First-principles data

BiIn3Te4 [I4/mmm]
functional: DFT-PBEsol
lowest optical phonon at the zone centre (negative if imaginary): 31.79 cm⁻¹

Mn5Co [P-62m]
functional: PET-OMat-S (machine-learned potential)
lowest optical phonon at the zone centre (negative if imaginary): 171.5 cm⁻¹